[r2SCAN] Ru₅Sc₆Si(001) (space group Cmmm), terminated by half a layer of Ru₂Si over 3 Sc: Si surface-atom displacement along the outward normal, referenced to the slab center = 0.74 Å
[r²SCAN with HSE06 band edges] Ba3(PO4)2 (space group R-3m), K on Ba's site, site 6c at 0 0 0.21 (remark: further charges may be stable): luminescence band width at 300 K for capture of an electron by the defect with charge 0 = 0.80 eV
[r2SCAN] D03 Ta3W (space group Fm-3m), dilute Cu solute (remark: it replaces Ta; with a chemical potential of -0.01 eV for the replaced atom): impurity solution energy relative to its pure element = 0.65 eV
[HSE06] beta-silicon nitride, pair made of O incorporated on the N sublattice and P incorporated on the Si sublattice (remark: some electrons of O_N–P_Si(-4) may be the host's own; O_N–P_Si(-4) may not be converged; the host may rearrange around O_N(-1); some electrons of P_Si(-3) may be the host's own): binding energy E_b (O_N (q = -1) + P_Si (q = -3) -> (O_N-P_Si) (q = -4), positive if bound) = 1.13 eV
[r²SCAN+rVV10] C₁₀H₂₀CaN₂O₈S₂(112) (space group P1̄), terminated by O over H: occupied surface-state energy relative to the VBM = 0.36 eV, tensile surface stress τ averaged over in-plane directions = 0.1 N/m
[HSE06] scandium sesquisulfide (space group C2/m), F incorporated on the S sublattice, Wyck. 4i, x/a = 0.26, y/b = 0, z/c = 0.76: charge-state transition level (0/+1) referenced to the VBM = 1.90 eV, charge-state transition level (0/+1) under the CBM = 0.01 eV
[r²SCAN+U] MoNaRb₂F₆(100) (space group Fm3̄m), terminated by half a layer of Rb over F: tensile surface stress τ averaged over in-plane directions = 0.5 N/m
[r²SCAN with HSE06 band edges] Mg3TeO6 (space group R3), C on O's site, site 9b at 0.04 0.7 0.77 (remark: further charges may be stable): unpaired-spin count for q = +4 = 0.00, unpaired-spin count for q = +3 = 1, unpaired-spin count for q = +2 = 0.00, unpaired-spin count for q = 0 = 2, unpaired-spin count for q = -1 = 1
[r²SCAN+rVV10] ZnSr₂AsP(010) (space group Cmc2₁), terminated by Sr over P: surface energy = 0.98 J/m2
[r²SCAN with HSE06 band edges] baddeleyite-type titania (space group P2₁/c), Er incorporated on the Ti sublattice: number of unpaired electrons outside 4f shells in charge state +1 = 0.00, number of unpaired electrons outside 4f shells in charge state 0 = 1, number of unpaired electrons outside 4f shells in charge state -1 = 0.00
[r²SCAN with HSE06 band edges] beta-Ga2O3 (space group C2/m), interstitial F, in the growth that favours it most: midgap formation energy = 2.88 eV
[r2SCAN] Ga₃PtSr₂(0001) (space group P6̄m2), terminated by Sr over PtGa and, on the other side, terminated by 2 Ga over Sr: average surface energy = 0.94 J/m2, mean direction-averaged surface stress (tensile positive) = -1.1 N/m
[DD-RSH-CAM] ZnCd₇Te₈ (space group F4̄3m), antisite Te on the Zn sublattice: charge-state transition level (+1/+2) referenced to the VBM = 0.21 eV, charge-state transition level (+1/+2) under the CBM = 1.80 eV, charge-state transition level (0/+1) referenced to the VBM = 0.55 eV, charge-state transition level (0/+1) under the CBM = 1.47 eV, charge-state transition level (-1/0) referenced to the VBM = 1.56 eV, charge-state transition level (-1/0) under the CBM = 0.46 eV
[r²SCAN with HSE06 band edges] Mg5ZnO6 (space group C2/m), F on O's site, site 8j at 0.25 0.17 0.25, in the growth that favours it most (remark: further charges may be stable): defect formation energy ΔH_D,q (q = +1, E_F = E_V) = -2.27 eV, defect formation energy ΔH_D,q (q = -1, E_F = E_V) = 8.98 eV
[DD-RSH-CAM] alpha-Ga₄GeO₈ (space group C2/m), Mg incorporated on the Ga sublattice, Wyck. 4i, x/a = 0.24, y/b = 0, z/c = 0.64 (remark: further charges may be stable): zero-phonon line for electron capture in charge state 0 = 3.58 eV, lattice relaxation energy for electron capture by the 0 charge state = 1.50 eV, average vibrational quantum for electron capture by a centre of charge 0 = 59 meV, S (Huang–Rhys, lower bound) for e⁻ capture at q = 0 = 25.5, classical electron capture barrier ΔE_b (initial charge 0) = 0.73 eV, vertical emission energy for radiative electron capture by the 0 state = 2.09 eV
[r²SCAN+rVV10 with HSE06 band edges] Cd₂GeSiAs₄ (space group I4̄), interstitial H, defect formation energy minimized over growth conditions: midgap formation energy = 1.53 eV
[r2SCAN] YAB (yttrium aluminum borate), (011̄2) slab, terminated by O over AlBO (out of YAlB₂O₂), O and O, from the bulk band edges: E_vac − E_CBM = 1.60 eV
[r²SCAN+rVV10 with HSE06 band edges] C2H9BKN (space group P21/c), O on N's site: charge-state transition level (0/+1) referenced to the VBM = 1.89 eV, charge-state transition level (0/+1) under the CBM = 3.13 eV, charge-state transition level (-1/0) referenced to the VBM = 3.89 eV, charge-state transition level (-1/0) under the CBM = 1.13 eV
[r2SCAN] RhZn5 (space group Immm), (011) surface, ending in Zn over Rh: work function φ = 4.53 eV
[HSE06] Y0.125Bi0.875VO4 (space group I41/amd), random alloy: computed E_g = 3.89 eV
[r2SCAN] L12 TiAl3 (space group Pm-3m), (110) surface, ending in TiAl over 2 Al: work function φ = 4.14 eV
[HSE06] HfZrO4 (space group P21), S on O's site, site 2a at 0.43 0.14 0.37 (remark: further charges may be stable): emission linewidth at 300 K for hole capture by the -1 charge state = 0.56 eV
[r²SCAN+rVV10] zirconium molybdate (space group P3̄m1), neutral vacant Mo site, Mo-rich limit: unrelaxed defect formation energy = 18.15 eV, Δμ_tot = 0.0 μB
[r2SCAN] calcium orthostannate(111) (space group Pbam), terminated by 2 O over CaO: occupied surface-state energy relative to the VBM = 0.52 eV, tensile surface stress τ averaged over in-plane directions = 0.2 N/m
[r2SCAN] niobium monosulfide (space group P6̄m2), isolated Se impurity (remark: it replaces S): ΔH_sol at saturation = 0.49 eV, volume change ΔV = 4.5 Å³ per solute atom
[r2SCAN] stoiberite (V₂Cu₅O₁₀), (102̄) slab, terminated by 0.5 O (out of 2 O) over Cu (out of Cu₂O), half a layer of O, Cu, O, half a layer of O, CuO (out of Cu₂O), 1.5 O (out of 2 O) and VO: offset of the empty surface band minimum below the bulk CBM = 0.55 eV, tensile surface stress τ averaged over in-plane directions = 0.2 N/m
[r2SCAN] bismuth indate(100) (space group Pnma), terminated by 2 O over BiO: occupied surface-state energy relative to the VBM = 0.18 eV, offset of the empty surface band minimum below the bulk CBM = 0.33 eV, tensile surface stress τ averaged over in-plane directions = 1.9 N/m
[r²SCAN+rVV10] LaBiIn2Se4 (space group P2/m), (100) surface, ending in half a plane of BiIn over Se: surface energy = 0.37 J/m2
[r²SCAN with HSE06 band edges] TiSrSiO₅ (space group C2/c), vacant Si site, defect formation energy minimized over growth conditions: defect formation energy ΔH_D,q (q = -2, E_F = E_V) = 9.04 eV, defect formation energy ΔH_D,q (q = -3, E_F = E_V) = 11.37 eV, defect formation energy ΔH_D,q (q = -4, E_F = E_V) = 13.19 eV
[r²SCAN with HSE06 band edges] ZrY₂CaO₆ (space group R3), Mg incorporated on the Y sublattice, position 3a, x/a = 0, y/b = 0, z/c = 0.22: luminescence band width at 300 K for capture of an electron by the defect with charge 0 = 0.69 eV
[r²SCAN+rVV10 with HSE06 band edges] indium(III) arsenide, interstitial Al (remark: further charges may be stable): unpaired-spin count for q = +3 = 0.00, unpaired-spin count for q = +2 = 1
[r²SCAN+rVV10] NbNiTe5 (space group Cmcm): computed electronic band gap of a single layer = 0.00 eV